Simulation summary

Task: estimate the SCAN result for CsRbTeI6 (space group F-43m) (ε_[001] = +4.5%, uniaxial).
Answer: electron band mass 0.26 m_e

Task: estimate the DFT-PBEsol result for AuAg9InSb (space group Pm).
Answer: mass density 11.02 g/cm^3, average distance from each atom to its closest neighbor 2.870 Å, cell length a 5.868 Å, unit-cell edge length b 4.119 Å, c-axis lattice parameter 9.232 Å and interaxial angle β in the conventional cell 108.5 degrees

Task: estimate the PBE+U result for Li5FeSi2O8 (space group C2).
Answer: maximum atom-resolved spin moment 4.240 μB

Q: What does CHGNet 0.3.0 (machine-learned potential) give for Ti5Nb5Ge6 (space group Amm2) (ε_[100] = +2.4%, uniaxial)?
A: The volume per atom is 17.2 Å³/atom.

Q: What does PBE+D3(BJ) give for Ga4Se3S (space group P3m1)?
A: The volume per atom is 23.8 Å³/atom.

Q: What does RPBE give for GeSi3 (space group P3m1) ((0001) in-plane biaxial strain of +1.2%)?
A: The strain energy Es is 3.774 meV/atom and the mean biaxial stress (tension positive) is 2.284 GPa.

Q: What does GW (G0W0@PBE) give for LaAgOS (space group P4/nmm)?
A: The calculated direct band gap is 2.106 eV.

Q: What does LAK give for BaPd2Bi2 (space group P4/mmm)?
A: The calculated band gap is 0.00 eV.